DFT results

* tungsten molybdenum silicide (W2MoSi6) in C222, no. 21, external pressure of 4 GPa: PBEsol longest Mo bond length in the first coordination shell 2.657 Å, volumetric change -1.664 %
* ordered W0.5Mo0.5O3 in Cmm2, no. 35, external pressure of 6 GPa: PBE longest Mo bond length in the first coordination shell 1.790 Å, volumetric change -4.034 %